Simulation summary

Calculations on a 2D sheet of HfSn₃Te₂S₆ with optB88-vdW (remark: doubtful: it includes the strain energy of another functional's geometry) yield a mixing enthalpy ΔH_mix with respect to HfSn₃S₈ and HfSn₃Te₈ in the same 2D structure of 7.395 meV per atom.